Simulation summary

We ran PW91 on a nanosheet of SnGeSeO3 (remark: doubtful: it includes the strain energy of another functional's geometry) and found that its alloy formation energy referenced to the corresponding SnGeO4 and SnGeSe4 sheets is 91.81 meV/atom.